Computed values

* CsKTe [F-43m]: DFT-PBEsol (remark: without LO-TO splitting) highest zone-center phonon frequency 86 cm⁻¹
* Be2Cd2SeTe3 [Fmm2]: optPBE-vdW (remark: without LO-TO splitting) highest zone-center phonon frequency 439 cm⁻¹
* CdSe4Zn3 [Amm2]: Stillinger-Weber (force field) (remark: without LO-TO splitting) highest zone-center phonon frequency 373 cm⁻¹
* CGe4Sn [I-4m2], at 2 GPa: DFT (LDA) (remark: without LO-TO splitting) highest zone-center phonon frequency 518 cm⁻¹
* Hf2NbS12V5 [P1], +1.2% biaxial strain in the (001) plane: DFT-r2SCAN (remark: without LO-TO splitting) highest zone-center phonon frequency 424 cm⁻¹
* AlO4W [C2/m], +2% biaxial strain in the (001) plane: PET-OMAD-S+D3(BJ) (machine-learned potential) (remark: without LO-TO splitting) highest zone-center phonon frequency 863 cm⁻¹
* NbOSc3 [Pm-3m]: DFT (LDA) (remark: without LO-TO splitting) highest zone-center phonon frequency 443 cm⁻¹
* CdIn4P4Se [R3m]: DFT-PBEsol (remark: without LO-TO splitting) highest zone-center phonon frequency 323 cm⁻¹
* InSn7 [I-42m]: GFN1-xTB (tight binding) (remark: without LO-TO splitting) highest zone-center phonon frequency 246 cm⁻¹
* F6In2MgZn [Fm-3m]: DFT-PBEsol (remark: without LO-TO splitting) highest zone-center phonon frequency 461 cm⁻¹
* CaCu2Ni [R3m]: PET-OMat-S (machine-learned potential) (remark: without LO-TO splitting) highest zone-center phonon frequency 257 cm⁻¹
* O8Pb2Ti3 [C2/m], +0.5% biaxial strain in the (010) plane: DFT-r2SCAN (remark: without LO-TO splitting) highest zone-center phonon frequency 679 cm⁻¹